| Compound | Case | lab value | Theory | Computed electronic band gap [eV] |
|---|---|---|---|---|
| rocksalt magnesium monoxide | structure relaxed at the r²SCAN level | band gap = 8.0 eV (rock-salt, approximate value) | HSE06 with spin-orbit coupling | 6.5 |
| columbite cobalt(II) niobate | - | - | revPBE | 0.5 |